DFT results

formula & symmetry & case & functional & remark & result \\
\hline
MgLaCu$_{2}$Si$_{2}$ & C2/m & neutral magnesium vacancy defect, 24-atom simulation cell, with respect to the elemental phases & r2SCAN+rVV10+SOC & doubtful: it includes the strain energy of another functional's geometry & defect formation energy 2.01 eV \\
ScNi7 & P-6m2 & neutral Ni vacancy (site 2 of 3), 24-atom cell, Sc-rich & HSE06 & doubtful: it includes the strain energy of another functional's geometry & defect formation energy 0.58 eV \\
Au$_{5}$Cu (10$\bar{1}$0) & P$\bar{6}$2m & 17.0 Å thick film & r2SCAN-L & - & density of states within about 0.2 eV of the Fermi level 0.284 states/eV per atom \\
Ti2AlC MAX phase & P63/mmc & Sb substituting for Al, 1 in 8 & PBEsol & - & density of states within about 0.4 eV of the Fermi level 0.376 states/eV per atom \\